First-principles data

PBE run on ZrTiN2 (P4/mmm), -1.5% uniaxial strain along [001], other dimensions held finished: density of states within about 0.2 eV of the Fermi level = 0.396 states/eV per atom, mean Fermi velocity = 7.653 10⁵ m/s
r2SCAN run on CaCdGe (P-62m, hexagonal) (remark: doubtful: it includes the strain energy of another functional's geometry) finished: formation energy = -0.6 eV/atom
r2SCAN+rVV10 run on TaMoSe3S (P3m1, trigonal) (remark: doubtful: it includes the strain energy of another functional's geometry) finished: formation energy = -0.9 eV/atom
rev-vdW-DF2 run on W3MoTe8 (Pmm2, orthorhombic), (010) biaxial strain, ε = -1.5% finished: longest distance from Mo to its first shell of neighbours = 2.724 Å, strain normal to the (010) plane = 0.768 %